MACE-MPA-0 (machine-learned potential) run on rock salt neptunium monoselenide(110), 10.1 Å thick layer finished: surface formation energy = 1.08 J/m2
HISS run on Co5Ga6Ni(010) [#65], 6.0 Å thick layer (remark: doubtful: it includes the strain energy of another functional's geometry) finished: surface formation energy = 0.86 J/m2
HISS run on C2CoSc(100) [#129], 8.3 Å thick layer (remark: doubtful: it includes the strain energy of another functional's geometry) finished: surface formation energy = 2.38 J/m2
HSE run on HfNb2Sn(100) [#11], 8.5 Å thick layer (remark: doubtful: it includes the strain energy of another functional's geometry) finished: surface formation energy = 2.26 J/m2
EAM (force field) run on CoCuNiTi(110) [#99], 6.3 Å thick layer finished: surface formation energy = 1.67 J/m2
SG4 run on Mo4Ta4W3(110) [#12], 8.9 Å thick layer (remark: doubtful: it includes the strain energy of another functional's geometry) finished: surface formation energy = 3.39 J/m2
TM run on Ir2Si(010) [#62], 6.0 Å thick layer (remark: doubtful: it includes the strain energy of another functional's geometry) finished: surface formation energy = 2.79 J/m2
GGA-PBEsol run on TiPtCuAl [F-43m], (110) surface, 8.6 Å film finished: surface formation energy = 1.89 J/m2